Relaxed structures from a DFT study of Zn on Hf's site near the interface of amorphous HfO2 on amorphous InGaZnO4

They can include metastable forms and reference structures, such as a clean host or a free molecule. Learned potentials proposed many of the starting structures, and made any amorphous part.

A periodic cell (Ga20Hf39In20O160Zn21, charge -1, net moment 1 μB), relaxed in r2SCAN:
260
Lattice="11 0 0 0 11 0 0 0 26.3517" pbc="T T T"
O 6.096 8.405 0.198
In 1.78 9.289 0.221
O 5.336 0.089 0.315
O 4.451 5.718 0.413
O 3.513 8.271 0.641
Ga 0.871 4.382 0.693
O 10.35 5.601 0.847
In 9.495 2.21 0.859
Zn 5.207 2.011 0.984
O 0.278 7.924 1.121
O 7.647 9.899 1.562
Zn 6.992 7.53 1.706
In 1.799 1.059 1.769
O 7.211 5.478 1.761
In 4.91 9.612 1.769
O 1.881 5.426 1.935
In 9.729 9.557 1.86
O 0.795 10.239 1.872
O 0.84 2.94 1.998
O 3.626 2.146 2.118
Zn 7.303 0.657 2.167
O 6.704 2.469 2.151
In 3.707 6.603 2.193
Ga 9.044 5.562 2.255
O 8.814 7.511 2.323
Ga 0.736 6.813 2.518
O 9.266 3.713 2.646
O 9.276 0.952 2.669
O 3.251 10.487 2.729
O 5.364 7.803 2.834
Zn 2.931 3.776 2.853
Zn 6.229 4.171 2.91
O 2.079 7.862 3.145
O 4.522 4.858 3.419
O 5.837 10.933 3.403
O 10.505 5.98 3.641
Ga 1.729 9.665 3.553
Zn 4.162 0.971 3.68
In 0.128 3.879 3.8
Zn 8.296 2.487 3.905
O 10.301 9.32 3.934
O 1.26 0.632 4.071
In 9.131 7.646 4.548
In 10.228 0.368 4.602
O 2.015 4.021 4.57
O 7.694 6.029 4.554
In 5.798 7.206 4.798
Ga 6.83 10.413 4.842
O 6.805 3.289 4.939
O 3.695 6.784 4.977
O 7.29 8.689 4.99
O 8.19 0.684 5.239
O 10.19 2.659 5.191
O 3.749 1.781 5.371
O 2.152 9.477 5.41
In 3.689 4.756 5.547
Ga 7.291 4.809 5.871
Zn 5.456 2.174 6.035
In 2.044 0.651 6.09
Ga 3.012 8.011 6.11
O 5.968 0.104 6.335
O 5.665 5.575 6.332
O 9.923 7.549 6.501
O 0.001 10.75 6.509
O 4.773 8.462 6.724
Zn 0.4 8.819 6.801
Ga 10.632 3.079 6.946
Ga 7.748 0.982 7.092
O 0.085 4.795 7.416
O 8.355 4.891 7.383
O 1.827 7.468 7.395
Ga 4.88 10.14 7.477
O 1.003 1.951 7.607
O 3.284 4.508 7.589
Ga 9.763 6.115 7.595
O 6.477 2.272 7.679
Zn 5.567 6.944 7.737
O 3.151 10.747 7.72
O 9.202 2.178 7.774
Zn 1.755 5.634 8.069
O 8.472 10.597 8.069
In 10.407 0.413 8.457
O 7.209 7.269 8.699
In 7.795 3.482 8.922
O 0.59 9.546 8.859
O 5.746 10.414 9.058
Zn 2.013 2.291 9.176
Ga 4.194 4.534 9.268
O 4.513 6.446 9.274
O 10.263 6.677 9.344
In 7.57 9.197 9.273
Ga 2.375 10.009 9.255
Zn 5.493 1.399 9.435
O 3.927 2.672 9.563
O 6.088 4.476 10.03
O 3.635 8.904 9.996
O 2.399 5.401 10.125
Ga 10.898 8.335 10.089
O 2.14 0.468 10.304
O 7.166 1.968 10.274
O 10.076 0.938 10.434
Ga 3.152 7.143 10.55
O 9.015 3.972 10.595
In 6.334 6.591 10.56
O 9.274 9.027 10.631
Ga 9.629 5.694 10.79
O 1.328 2.76 10.963
O 1.392 7.901 11.1
O 6.482 8.77 11.113
Ga 4.915 9.85 11.086
O 5.065 0.674 11.32
In 8.271 0.619 11.357
Zn 0.627 0.583 11.572
In 3.38 1.827 11.582
Ga 1.7 4.415 11.646
O 8.18 6.426 11.644
Zn 6.751 3.327 11.703
O 10.993 5.213 11.926
O 4.545 6.741 11.903
O 3.484 3.904 12.161
In 9.856 3.212 12.434
In 8.575 8.433 12.572
O 0.271 9.944 12.604
O 4.203 9.407 12.758
O 7.914 2.15 12.901
Ga 4.471 5.205 12.886
Ga 1.04 8.313 12.977
O 8.124 10.499 13.073
O 10.756 1.542 13.216
O 6.196 4.516 13.16
O 2.629 0.999 13.336
O 10.38 7.467 13.393
Zn 5.489 8.21 13.421
O 1.997 6.664 13.462
O 1.162 3.899 13.605
Zn 7.766 5.787 13.717
O 7.194 7.616 13.858
O 9.379 4.582 14.003
Zn 10.211 10.717 13.961
Hf 0.213 5.701 14.143
Zn 3.269 10.298 14.139
Hf 1.399 2.098 14.46
Hf 7.435 0.982 14.647
O 4.255 5.487 14.72
O 1.84 8.832 14.74
O 5.656 2.253 15.06
Hf 2.986 7.097 15.257
O 4.7 8.192 15.28
Hf 5.683 4.229 15.395
O 8.963 10.898 15.456
O 0.647 0.31 15.559
O 7.343 5.216 15.706
O 6.076 10.823 15.69
O 8.426 2.361 15.773
O 2.864 2.605 15.825
O 0.078 2.798 15.944
O 1.65 5.617 15.862
O 10.207 6.011 15.935
O 3.331 10.712 16.046
Hf 9.193 4.267 16.213
Hf 4.492 1.256 16.488
Hf 10.004 1.155 16.655
Hf 5.855 9.023 16.7
Hf 1.294 9.712 16.688
O 7.558 8.087 16.905
O 2.422 7.834 17.113
O 10.81 8.249 17.166
O 5.358 4.261 17.323
Hf 1.738 3.35 17.444
Hf 0.609 6.4 17.481
O 10.857 4.328 17.688
O 5.115 7.377 17.856
O 10.414 10.574 17.888
O 5.805 1.458 18.002
O 8.297 4.601 17.982
Hf 6.757 6.075 18.145
O 3.429 2.279 18.239
Hf 9.035 8.764 18.153
O 2.201 10.231 18.34
O 9.3 1.953 18.388
O 5.077 9.899 18.435
O 0.996 1.923 18.566
O 2.097 5.112 18.572
O 7.921 10.388 18.606
Hf 3.587 8.454 18.926
Hf 5.167 3.211 19.131
O 8.105 7.186 19.196
Hf 9.799 3.769 19.35
O 10.578 6.121 19.359
Hf 2.499 0.853 19.636
O 1.677 7.696 19.573
Hf 6.244 0.242 19.703
Hf 9.569 0.38 19.738
O 5.831 5.264 19.68
O 6.796 2.482 20.116
O 9.959 8.932 20.066
O 4.496 1.276 20.326
Hf 1.361 5.692 20.398
O 2.957 9.886 20.547
O 0.454 0.132 20.625
O 8.62 4.792 20.574
O 4.221 7.549 20.589
O 0.411 3.973 20.712
O 4.09 3.841 20.754
O 9.599 2.188 20.861
Hf 9.241 6.758 20.93
Hf 0.932 9.057 20.857
O 7.963 0.148 20.982
O 2.208 1.964 21.35
O 5.803 9.882 21.307
Hf 4.651 5.716 21.579
Hf 7.5 3.494 21.697
O 0.166 7.131 21.736
Hf 0.327 2.133 21.943
O 7.847 7.903 21.866
O 2.518 5.961 21.994
Hf 4.088 9.189 22.221
Hf 4.055 2.341 22.282
O 6.512 5.184 22.255
Hf 7.509 9.83 22.503
O 2.036 8.729 22.555
O 4.022 0.207 22.786
O 6.076 2.423 22.811
O 9.001 5.734 22.849
O 5.052 7.369 23.016
O 9.546 9.788 22.994
O 4.12 4.304 23.19
O 8.571 2.967 23.338
O 0.576 0.826 23.512
O 0.342 3.401 23.497
Hf 7.268 6.703 23.509
Hf 1.516 7.009 23.497
O 8.8 10.816 23.836
O 3.229 2.088 24.235
O 7.096 8.664 24.209
O 6.331 0.212 24.311
Hf 9.672 4.442 24.375
O 4.015 9.277 24.462
Hf 7.123 2.172 24.644
O 0.103 6.006 24.581
O 2.996 6.397 24.701
Zn 10.635 10.454 24.732
Hf 4.2 0.255 24.796
O 5.905 5.831 24.841
O 0.685 8.543 24.901
Hf 1.196 2.053 24.986
Hf 3.989 4.415 25.162
O 8.494 6.328 25.249
Hf 4.66 7.466 25.295
O 5.467 2.953 25.619
O 8.192 3.663 25.708
Hf 7.35 10.006 25.807
O 10.73 3.376 25.896
Hf 10.184 7.294 25.875
O 2.257 3.74 25.957
O 9.308 9.199 26.021
O 2.5 0.308 26.05
O 8.017 1.024 26.132
O 10.985 0.894 26.211
Zn 6.993 5.098 26.263

A periodic cell (Ga20Hf39In20O160Zn21, charge -1, net moment 1 μB), relaxed in r2SCAN:
260
Lattice="11 0 0 0 11 0 0 0 26.3517" pbc="T T T"
O 7.963 1.018 0.034
O 6.086 8.465 0.069
O 0.1 1.264 0.233
In 1.712 9.293 0.162
O 4.434 5.754 0.426
O 5.072 0.197 0.509
O 3.456 8.293 0.65
Ga 0.893 4.379 0.753
O 10.362 5.573 0.849
Zn 5.153 2.099 1.003
In 9.3 2.386 0.981
O 0.221 7.938 1.132
O 7.671 9.8 1.508
O 7.198 5.47 1.63
Zn 6.974 7.536 1.551
In 9.72 9.529 1.819
In 4.817 9.615 1.784
O 0.736 10.293 1.806
In 1.76 1.126 1.859
Zn 7.222 0.605 2.011
O 1.881 5.498 1.952
O 3.591 2.188 2.205
O 6.689 2.505 2.237
O 0.903 3.075 2.171
Ga 9.005 5.591 2.208
In 3.674 6.64 2.178
O 8.765 7.492 2.326
Ga 0.71 6.842 2.528
O 9.152 1.021 2.74
O 9.211 3.773 2.698
Zn 6.152 4.262 2.792
O 5.376 7.805 2.769
O 3.179 10.499 2.805
Zn 2.857 3.811 2.927
O 2.022 7.908 3.173
O 4.496 4.897 3.445
O 5.84 10.93 3.388
Ga 1.628 9.69 3.566
Zn 4.17 0.971 3.685
O 10.479 6.024 3.66
Zn 8.098 2.469 3.842
In 0.073 3.961 3.896
O 10.299 9.347 3.915
O 1.187 0.648 4.076
O 7.666 6.024 4.54
In 9.11 7.659 4.526
In 10.154 0.424 4.59
O 1.98 4.12 4.667
In 5.801 7.217 4.738
Ga 6.811 10.428 4.84
O 3.703 6.86 4.944
O 6.756 3.27 5.04
O 7.273 8.699 4.999
O 10.188 2.684 5.241
O 8.153 0.683 5.287
O 3.709 1.757 5.388
O 2.067 9.492 5.443
In 3.68 4.846 5.56
Ga 7.26 4.821 5.874
In 1.996 0.659 6.089
Zn 5.405 2.169 6.067
Ga 2.994 8.049 6.103
O 5.933 0.114 6.334
O 5.645 5.623 6.322
O 9.901 7.558 6.487
O 10.946 10.777 6.499
O 4.739 8.493 6.74
Zn 0.384 8.835 6.768
Ga 10.613 3.091 6.984
Ga 7.713 0.995 7.112
O 8.332 4.908 7.383
O 1.811 7.458 7.37
O 0.058 4.807 7.455
Ga 4.849 10.166 7.485
O 0.982 1.953 7.629
O 3.288 4.526 7.589
Ga 9.738 6.136 7.597
O 6.439 2.268 7.715
Zn 5.547 6.983 7.729
O 3.119 10.766 7.723
O 9.174 2.189 7.795
Zn 1.744 5.64 8.073
O 8.439 10.618 8.102
In 10.386 0.415 8.448
O 7.199 7.274 8.684
O 0.578 9.556 8.842
In 7.78 3.491 8.928
O 5.73 10.427 9.056
Zn 2.012 2.295 9.181
Ga 4.189 4.55 9.271
O 4.51 6.46 9.268
O 10.239 6.706 9.339
In 7.543 9.197 9.268
Ga 2.358 10.018 9.26
Zn 5.488 1.411 9.449
O 3.92 2.691 9.563
O 6.088 4.486 10.012
O 3.622 8.917 9.997
O 2.395 5.41 10.114
Ga 10.882 8.36 10.087
O 2.139 0.483 10.3
O 7.169 1.97 10.282
O 10.092 0.944 10.42
Ga 3.147 7.152 10.546
O 9.018 3.981 10.584
In 6.325 6.598 10.56
O 9.255 9.057 10.616
Ga 9.626 5.704 10.784
O 1.33 2.779 10.959
O 1.382 7.909 11.074
O 6.462 8.768 11.084
Ga 4.906 9.856 11.093
O 5.047 0.683 11.312
In 8.307 0.65 11.361
Zn 0.642 0.609 11.574
In 3.378 1.85 11.586
O 8.178 6.446 11.62
Zn 6.765 3.335 11.71
Ga 1.701 4.433 11.65
O 10.994 5.229 11.911
O 4.537 6.748 11.886
O 3.485 3.926 12.155
In 9.876 3.228 12.443
O 0.261 9.932 12.549
In 8.576 8.449 12.567
O 4.218 9.419 12.77
O 7.941 2.166 12.884
Ga 4.466 5.229 12.895
Ga 1.054 8.316 12.966
O 8.003 10.494 13.009
O 6.189 4.526 13.138
O 10.779 1.545 13.194
O 2.63 1.003 13.325
O 2.007 6.676 13.434
O 10.382 7.486 13.378
Zn 5.509 8.253 13.467
O 1.158 3.91 13.594
Zn 7.76 5.782 13.731
O 7.204 7.611 13.838
O 9.384 4.595 13.984
Zn 10.313 10.705 13.972
Hf 0.214 5.721 14.144
Zn 3.284 10.315 14.157
Hf 1.43 2.119 14.474
Hf 7.416 0.946 14.612
O 4.26 5.503 14.722
O 1.855 8.85 14.72
O 5.65 2.236 15.049
Hf 2.991 7.13 15.258
O 4.709 8.209 15.298
Hf 5.668 4.212 15.401
O 8.974 10.854 15.363
O 0.677 0.3 15.51
O 8.422 2.329 15.714
O 7.34 5.181 15.684
O 6.096 10.813 15.716
O 2.881 2.604 15.846
O 1.645 5.659 15.819
O 0.071 2.766 15.916
O 10.195 5.995 15.926
O 3.354 10.72 16.058
Hf 9.204 4.236 16.205
Hf 4.538 1.244 16.53
Hf 9.995 1.131 16.564
Hf 1.325 9.725 16.723
Hf 5.849 9.01 16.764
O 7.536 8.044 16.887
O 2.423 7.849 17.123
O 10.83 8.24 17.112
O 5.369 4.215 17.324
Hf 1.785 3.322 17.499
Hf 0.626 6.395 17.464
O 10.913 4.311 17.635
O 10.502 10.585 17.811
O 5.111 7.368 17.881
O 5.864 1.437 18.035
O 8.324 4.579 17.954
Hf 6.764 6.068 18.13
Hf 9.055 8.733 18.108
O 9.352 1.974 18.288
O 3.476 2.236 18.269
O 2.261 10.257 18.355
O 2.141 5.107 18.547
O 5.133 9.887 18.51
O 7.991 10.389 18.547
O 1.029 1.963 18.68
Hf 3.559 8.477 19.018
O 8.136 7.143 19.149
Hf 5.23 3.171 19.16
Hf 9.883 3.768 19.317
O 10.616 6.06 19.309
Hf 9.7 0.426 19.628
Hf 2.564 0.815 19.717
O 5.857 5.247 19.677
O 1.686 7.722 19.666
Hf 6.337 0.208 19.76
O 10.003 8.809 19.925
O 6.862 2.467 20.165
O 4.574 1.258 20.376
Hf 1.424 5.721 20.394
O 8.653 4.76 20.517
O 0.527 0.121 20.611
O 4.308 7.567 20.635
O 3.059 9.907 20.594
O 0.457 3.996 20.748
O 9.72 2.186 20.757
O 4.168 3.797 20.786
O 8.153 0.14 20.903
Hf 9.291 6.682 20.881
Hf 0.772 9.075 21.056
O 6.026 9.902 21.423
O 2.26 1.935 21.453
Hf 4.707 5.695 21.579
Hf 7.578 3.511 21.723
O 0.204 6.945 21.744
O 7.896 7.768 21.81
Hf 0.362 2.196 21.961
O 2.612 5.907 21.973
Hf 4.23 9.207 22.238
Hf 4.158 2.313 22.328
O 6.545 5.155 22.271
O 10.103 9.427 22.419
Hf 8.028 9.736 22.378
O 2.121 8.648 22.558
O 4.078 0.218 22.84
O 9.002 5.6 22.833
O 6.217 2.372 22.878
O 5.136 7.369 23.067
O 8.803 2.873 23.216
O 4.196 4.256 23.209
O 0.483 3.428 23.544
Hf 7.295 6.69 23.53
Hf 1.564 6.942 23.464
O 0.481 0.854 23.608
O 8.514 0.096 23.966
O 7.361 8.706 24.092
Zn 10.455 10.246 24.145
O 3.299 2.111 24.326
Hf 9.729 4.421 24.326
Hf 7.441 1.855 24.497
O 3.997 9.243 24.474
O 6.152 0.258 24.626
O 0.155 5.936 24.603
O 3.014 6.323 24.684
Hf 4.153 0.208 24.873
O 5.943 5.85 24.871
O 0.72 8.447 24.851
Hf 1.286 2.054 25.017
Hf 4.011 4.37 25.177
O 8.555 6.315 25.213
Hf 4.634 7.422 25.296
O 8.27 3.546 25.602
Hf 7.444 9.985 25.726
O 5.552 3.141 25.782
Hf 10.218 7.262 25.825
O 9.424 9.246 25.91
O 2.337 0.304 26.007
O 10.757 3.298 25.968
O 2.275 3.722 26.038
Zn 6.841 4.759 26.211

A periodic cell (Ga20Hf39In20O160Zn21, charge -1, net moment 1 μB), relaxed in r2SCAN:
260
Lattice="11 0 0 0 11 0 0 0 26.3517" pbc="T T T"
O 8.023 1.071 0.034
O 6.098 8.533 0.095
In 1.721 9.281 0.238
O 0.147 1.202 0.304
O 4.458 5.744 0.425
O 4.924 0.301 0.452
O 3.497 8.298 0.64
Ga 0.902 4.419 0.725
O 10.39 5.659 0.908
Zn 5.105 2.194 1.011
In 9.5 2.366 0.95
O 0.205 7.986 1.135
O 7.753 9.852 1.458
Zn 6.984 7.537 1.554
O 7.191 5.49 1.661
In 4.9 9.619 1.746
In 1.657 1.147 1.857
O 1.898 5.519 1.917
In 9.77 9.556 1.872
O 0.815 10.23 1.95
Zn 7.312 0.677 1.982
O 3.521 2.181 2.173
O 0.856 3.133 2.166
Ga 9.004 5.611 2.225
In 3.691 6.642 2.182
O 6.59 2.494 2.283
O 8.759 7.517 2.336
Ga 0.701 6.841 2.506
O 9.2 3.787 2.683
O 9.198 1.05 2.757
Zn 6.175 4.278 2.848
O 5.395 7.802 2.774
O 3.285 10.483 2.792
Zn 2.831 3.817 2.919
O 2.047 7.879 3.158
O 5.902 10.935 3.319
O 4.48 4.889 3.445
Zn 4.208 0.998 3.64
Ga 1.767 9.682 3.567
O 10.479 6.053 3.677
Zn 8.129 2.486 3.83
In 0.052 3.992 3.905
O 10.201 9.371 3.97
O 1.231 0.675 4.091
In 9.087 7.672 4.548
In 10.187 0.429 4.608
O 7.66 6.033 4.55
O 1.967 4.133 4.663
In 5.792 7.225 4.753
Ga 6.83 10.442 4.808
O 6.779 3.29 5.022
O 3.705 6.855 4.963
O 7.248 8.708 5.022
O 10.187 2.696 5.245
O 8.167 0.692 5.284
O 3.741 1.789 5.35
O 2.113 9.502 5.435
In 3.677 4.833 5.557
Ga 7.266 4.829 5.886
Zn 5.435 2.177 6.041
In 2.03 0.689 6.084
Ga 3.001 8.045 6.121
O 5.93 0.12 6.298
O 5.643 5.613 6.332
O 9.891 7.566 6.509
O 10.983 10.781 6.51
O 4.741 8.489 6.757
Zn 0.377 8.839 6.772
Ga 10.62 3.099 6.986
Ga 7.725 0.993 7.104
O 8.335 4.909 7.394
O 1.802 7.471 7.376
O 0.057 4.815 7.465
Ga 4.863 10.175 7.465
O 0.996 1.969 7.622
O 3.283 4.534 7.593
Ga 9.736 6.142 7.612
O 6.449 2.265 7.703
Zn 5.551 6.976 7.735
O 3.135 10.783 7.718
O 9.184 2.19 7.798
Zn 1.742 5.647 8.077
O 8.451 10.617 8.094
In 10.397 0.419 8.448
O 7.203 7.271 8.688
In 7.783 3.485 8.928
O 0.583 9.558 8.851
O 5.74 10.432 9.039
Zn 2.01 2.306 9.183
Ga 2.365 10.027 9.25
Ga 4.187 4.553 9.272
O 4.508 6.462 9.275
In 7.546 9.198 9.26
Zn 5.486 1.411 9.442
O 10.24 6.707 9.354
O 3.922 2.695 9.565
O 6.087 4.487 10.015
O 3.619 8.92 9.995
O 2.395 5.413 10.122
Ga 10.883 8.365 10.095
O 2.136 0.487 10.295
O 7.167 1.968 10.279
O 10.095 0.944 10.419
O 9.003 3.981 10.598
In 6.324 6.6 10.561
Ga 3.145 7.155 10.552
O 9.251 9.058 10.616
Ga 9.619 5.704 10.793
O 1.328 2.783 10.961
O 1.38 7.904 11.084
O 6.46 8.772 11.08
Ga 4.904 9.855 11.091
O 5.042 0.681 11.305
In 8.309 0.65 11.357
Zn 0.642 0.598 11.576
In 3.374 1.85 11.584
O 8.171 6.447 11.628
Zn 6.771 3.341 11.707
Ga 1.695 4.435 11.657
O 10.985 5.225 11.92
O 4.536 6.748 11.894
O 3.476 3.922 12.166
In 9.87 3.228 12.451
O 0.248 9.922 12.549
In 8.568 8.446 12.565
O 4.212 9.417 12.765
O 7.93 2.161 12.884
Ga 4.466 5.223 12.896
Ga 1.04 8.305 12.97
O 8.016 10.493 13.008
O 6.189 4.526 13.146
O 10.761 1.534 13.19
O 2.612 0.994 13.314
O 1.994 6.658 13.438
O 10.37 7.477 13.388
Zn 5.495 8.241 13.46
O 1.136 3.897 13.599
Zn 7.753 5.786 13.75
O 7.195 7.615 13.844
O 9.367 4.59 13.995
Zn 10.28 10.697 13.961
Zn 3.268 10.306 14.148
Hf 0.199 5.711 14.154
Hf 1.411 2.102 14.47
Hf 7.402 0.942 14.609
O 4.252 5.49 14.725
O 1.842 8.835 14.717
O 5.636 2.226 15.04
Hf 2.98 7.111 15.256
O 4.695 8.198 15.292
Hf 5.661 4.201 15.401
O 8.954 10.847 15.367
O 0.655 0.289 15.504
O 8.404 2.322 15.721
O 7.327 5.18 15.71
O 6.077 10.798 15.7
O 2.862 2.594 15.838
O 1.632 5.643 15.826
O 0.055 2.757 15.919
O 10.183 5.982 15.94
O 3.328 10.714 16.045
Hf 9.193 4.224 16.22
Hf 4.518 1.232 16.514
Hf 9.978 1.12 16.566
Hf 5.848 8.993 16.749
Hf 1.306 9.712 16.71
O 7.529 8.014 16.885
O 2.414 7.835 17.116
O 10.819 8.222 17.119
O 5.348 4.195 17.321
Hf 1.764 3.307 17.491
Hf 0.617 6.38 17.476
O 10.896 4.295 17.648
O 10.487 10.568 17.804
O 5.103 7.348 17.868
O 5.843 1.422 18.017
O 8.312 4.556 17.974
Hf 6.76 6.049 18.125
Hf 9.04 8.71 18.109
O 9.34 1.955 18.299
O 3.456 2.223 18.257
O 2.244 10.234 18.342
O 2.129 5.088 18.549
O 5.113 9.869 18.485
O 7.97 10.364 18.526
O 1.014 1.937 18.666
Hf 3.551 8.454 18.988
Hf 5.204 3.149 19.151
O 8.13 7.118 19.15
Hf 9.869 3.748 19.337
O 10.602 6.038 19.326
Hf 9.693 0.399 19.624
O 1.673 7.695 19.641
Hf 6.319 0.193 19.738
Hf 2.55 0.794 19.7
O 5.85 5.221 19.677
O 9.986 8.817 19.93
O 6.831 2.422 20.154
O 4.548 1.238 20.354
Hf 1.413 5.692 20.398
O 0.519 0.097 20.605
O 8.647 4.724 20.56
O 4.296 7.545 20.613
O 3.04 9.877 20.574
O 0.458 3.963 20.744
O 9.703 2.158 20.778
O 4.151 3.779 20.787
O 8.134 0.125 20.875
Hf 9.279 6.668 20.902
Hf 0.783 9.049 21.019
O 2.243 1.896 21.443
O 6.011 9.886 21.392
Hf 4.711 5.679 21.573
Hf 7.532 3.458 21.717
O 0.211 6.955 21.735
O 7.869 7.776 21.789
Hf 0.35 2.147 21.968
O 2.612 5.899 21.969
Hf 4.239 9.168 22.199
Hf 4.118 2.304 22.327
O 6.545 5.123 22.281
O 10.075 9.45 22.443
Hf 8.021 9.752 22.367
O 2.104 8.654 22.546
O 4.108 0.193 22.807
O 9.022 5.682 22.834
O 6.158 2.331 22.9
O 5.136 7.34 23.029
O 4.183 4.247 23.216
O 8.712 2.906 23.259
O 0.425 3.398 23.52
Hf 7.303 6.696 23.509
Hf 1.581 6.942 23.459
O 0.405 0.83 23.634
O 8.204 0.152 23.921
O 7.327 8.704 24.09
Zn 10.671 10.089 24.16
O 3.211 2.072 24.282
Hf 9.724 4.425 24.32
O 4 9.205 24.414
Hf 7.331 1.995 24.603
O 0.16 5.964 24.585
O 3.035 6.322 24.69
Hf 3.997 0.183 24.814
O 6.036 0.294 24.945
O 5.957 5.879 24.87
O 0.785 8.442 24.866
Hf 1.171 2.044 25.082
Hf 3.997 4.386 25.18
O 8.552 6.353 25.23
Hf 4.652 7.437 25.29
O 8.254 3.608 25.62
O 5.576 3.132 25.731
Hf 7.561 9.984 25.696
Hf 10.231 7.26 25.821
O 9.503 9.275 25.812
O 2.288 0.211 25.93
O 10.753 3.486 25.906
O 2.298 3.688 26.049
Zn 6.856 4.832 26.231
